First-principles data

HSE06 gives a Si dangling bond (backed by three Si, a model of the Pb1 centre) with P in place of the Si near the interface of Si<sub>4</sub>O<sub>5</sub>N<sub>2</sub>/Si(001) (1.1 Å into the Si from interface 2) (remark: one site in one model; this method missed its lab check) a P-31 isotropic hyperfine constant (A<sub>iso</sub>) on the maximum-spin atom, charge state +1 of 122.4 MHz.